Computed values

gas-phase dissociative electron attachment e⁻ + SnHEt3 → SnEt3⁻ + H | B2GP-PLYP-D3(BJ)//ωB97X-D3(BJ) (remark: not checked against measurements) | thermochemical threshold at 0 K: 1.53 eV
gas-phase dissociative electron attachment e⁻ + Et2O → CH3CH2OCH2CH2 + H⁻, parent molecule: diethyl ether | r2SCAN-D4//ωB97X-D3(BJ) (remark: not checked against measurements) | thermochemical threshold at 0 K: 3.42 eV
gas-phase dissociative ionization e⁻ + Ru(acac)2(CO) → Ru(acac)2⁺ + CO + 2 e⁻, acac: acetylacetonato | PBE0-D3(BJ)//ωB97X-D3(BJ) (remark: not checked against measurements; an electronic state is unsure) | thermochemical threshold at 0 K: 8.13 eV
electron-induced heterolytic cleavage IrI(CO)3 → Ir(CO)3⁺ + I⁻ in the gas phase | B2GP-PLYP-D3(BJ)//ωB97X-D3(BJ) (remark: not checked against measurements) | thermochemical threshold at 0 K: 7.93 eV
gas-phase dissociative electron attachment e⁻ + Ti(CH2SiMe3)Cl3 → TiCl3 + CH2SiMe3⁻ | r2SCAN-D4//ωB97X-D3(BJ) (remark: not checked against measurements) | thermochemical threshold at 0 K: 1.78 eV
gas-phase dissociative electron attachment e⁻ + W(SiMe3)F5 → W(SiMe3)F4 + F⁻ | ωB97M-V//ωB97X-D3(BJ) (remark: not checked against measurements) | thermochemical threshold at 0 K: 0.90 eV
gas-phase ion-pair formation e⁻ + InCl2(Me-amd) → InCl(Me-amd)⁺ + Cl⁻ + e⁻, Me-amd: N,N'-dimethylacetamidinato | B2GP-PLYP-D3(BJ)//ωB97X-D3(BJ) (remark: not checked against measurements) | thermochemical threshold at 0 K: 6.86 eV
gas-phase dissociative ionization e⁻ + Htfac → tfac + H⁺ + 2 e⁻, parent molecule: trifluoroacetylacetone (enol), tfac: the neutral radical of the trifluoroacetylacetonato ligand | B2GP-PLYP-D3(BJ)//ωB97X-D3(BJ) (remark: this method's mean absolute error is over its lab check's limit) | thermochemical threshold at 0 K: 17.67 eV
the gas-phase ion-pair formation e⁻ + Si(SiH3)F2 → SiF2⁻ + SiH3⁺ + e⁻ | PBE0-D3(BJ)//ωB97X-D3(BJ) (remark: not checked against measurements) | thermochemical threshold at 0 K: 9.14 eV
I⁺ fragment ion production via e⁻ + MoI5 → MoI4 + I⁺ + 2e⁻ in the gas phase | ωB97M-V//ωB97X-D3(BJ) (remark: not checked against measurements; includes a large, rough spin-orbit shift) | thermochemical threshold at 0 K: 10.69 eV
gas-phase dissociative ionization e⁻ + MoO2Cl(OtBu) → MoO2Cl⁺ + OtBu + 2 e⁻ | r2SCAN-D4//ωB97X-D3(BJ) (remark: not checked against measurements) | thermochemical threshold at 0 K: 13.61 eV
gas-phase dissociative electron attachment e⁻ + GeMeBr2 → GeMeBr⁻ + Br | PBE0-D3(BJ)//ωB97X-D3(BJ) (remark: not checked against measurements) | thermochemical threshold at 0 K: 1.04 eV
CH2⁺ + OH + 2e⁻ channel in electron ionization of gas-phase CH2OH, parent molecule: hydroxymethyl radical | ωB97M-V//ωB97X-D3(BJ) (remark: not checked against measurements) | thermochemical threshold at 0 K: 14.84 eV
gas-phase dissociative ionization e⁻ + AlBr3(OMe2) → AlBr3 + Me2O⁺ + 2 e⁻ | ωB97M-V//ωB97X-D3(BJ) (remark: not checked against measurements) | thermochemical threshold at 0 K: 11.09 eV
Pt(CO)3⁺ + C2H4 + 2e⁻ channel in electron ionization of gas-phase Pt(C2H4)(CO)3 | r2SCAN-D4//ωB97X-D3(BJ) (remark: not checked against measurements) | thermochemical threshold at 0 K: 9.15 eV
the gas-phase ion-pair formation e⁻ + CF3CH2OCF2CHF2 → CHF2CF2OCHCF3⁺ + H⁻ + e⁻, parent molecule: 1,1,2,2-tetrafluoroethyl 2,2,2-trifluoroethyl ether | ωB97M-V//ωB97X-D3(BJ) (remark: not checked against measurements) | thermochemical threshold at 0 K: 11.78 eV
gas-phase dissociative electron attachment e⁻ + Sn(O)Me → SnMe⁻ + O | PBE0-D3(BJ)//ωB97X-D3(BJ) (remark: not checked against measurements) | thermochemical threshold at 0 K: 2.71 eV
gas-phase dissociative electron attachment e⁻ + SiH3(NsBu2) → SiH2(NsBu2)⁻ + H | B2GP-PLYP-D3(BJ)//ωB97X-D3(BJ) (remark: not checked against measurements) | thermochemical threshold at 0 K: 2.64 eV
gas-phase DEA channel SnCl(OH)3 + e⁻ → SnCl(OH)2⁻ + OH | B2GP-PLYP-D3(BJ)//ωB97X-D3(BJ) (remark: not checked against measurements) | thermochemical threshold at 0 K: 0.19 eV
gas-phase dissociative electron attachment e⁻ + tBu-amd → (CH3)2CNC(CH3)NC(CH3)3 + CH3⁻, parent molecule: the neutral radical of the N,N'-di-tert-butylacetamidinato ligand | ωB97M-V//ωB97X-D3(BJ) (remark: not checked against measurements) | thermochemical threshold at 0 K: 0.66 eV
gas-phase dissociative electron attachment e⁻ + HfCpCl → HfCp⁻ + Cl | B2GP-PLYP-D3(BJ)//ωB97X-D3(BJ) (remark: not checked against measurements; a ground state's spin is unsure; spin-contaminated) | thermochemical threshold at 0 K: 5.23 eV
electron-induced heterolytic cleavage HOCO → C(OH)⁺ + O⁻ in the gas phase, parent molecule: hydroxyformyl radical | r2SCAN-D4//ωB97X-D3(BJ) (remark: not checked against measurements) | thermochemical threshold at 0 K: 13.53 eV
gas-phase dissociative ionization e⁻ + Hf(NEtMe)4 → Hf(NEtMe)3 + NEtMe⁺ (rearranged) + 2 e⁻ | ωB97M-V//ωB97X-D3(BJ) (remark: not checked against measurements) | thermochemical threshold at 0 K: 9.36 eV
gas-phase ion-pair formation e⁻ + AlMe2(OEt) → AlMe(OEt)⁺ + CH3⁻ + e⁻ | CCSD(T)//ωB97X-D3(BJ) (remark: not checked against measurements) | thermochemical threshold at 0 K: 9.79 eV
gas-phase dissociative ionization e⁻ + ReO2(OMe) → ReO(OMe)⁺ + O + 2 e⁻ | CCSD(T)//ωB97X-D3(BJ) (remark: not checked against measurements; some of this molecule's thresholds have a large triples correction) | thermochemical threshold at 0 K: 15.01 eV
Br⁺ fragment ion production via e⁻ + WOBr2 → WOBr + Br⁺ + 2e⁻ in the gas phase | PBE0-D3(BJ)//ωB97X-D3(BJ) (remark: not checked against measurements; a ground state's spin is unsure) | thermochemical threshold at 0 K: 15.80 eV
electron-induced heterolytic cleavage ZrO2 → ZrO⁺ + O⁻ in the gas phase | ωB97M-V//ωB97X-D3(BJ) (remark: not checked against measurements) | thermochemical threshold at 0 K: 11.60 eV
the gas-phase dissociative electron attachment e⁻ + AlBr2I → AlBr2 + I⁻ | ωB97M-V//ωB97X-D3(BJ) (remark: not checked against measurements) | thermochemical threshold at 0 K: 0.44 eV
dissociative electron capture by gaseous ReO(NH2) to give Re(NH2)⁻ and atomic oxygen | CCSD(T)//ωB97X-D3(BJ) (remark: not checked against measurements; some of this molecule's thresholds have a large triples correction; a structure keeps a stray imaginary mode) | thermochemical threshold at 0 K: 5.92 eV
Cl⁺ fragment ion production via e⁻ + GaCl2(NSi2H6) → GaCl(NSi2H6) + Cl⁺ + 2e⁻ in the gas phase | r2SCAN-D4//ωB97X-D3(BJ) (remark: not checked against measurements) | thermochemical threshold at 0 K: 17.24 eV
gas-phase dissociative ionization e⁻ + HfF2(NMe2)2 → HfF2(NMe2) + NMe2⁺ + 2 e⁻ | PBE0-D3(BJ)//ωB97X-D3(BJ) (remark: not checked against measurements; a ground state's spin is unsure; the ion is taken intact, though it has a lower isomer) | thermochemical threshold at 0 K: 12.55 eV
the gas-phase dissociative ionization e⁻ + HfFCl2 → HfCl2⁺ + F + 2 e⁻ | PBE0-D3(BJ)//ωB97X-D3(BJ) (remark: not checked against measurements) | thermochemical threshold at 0 K: 14.16 eV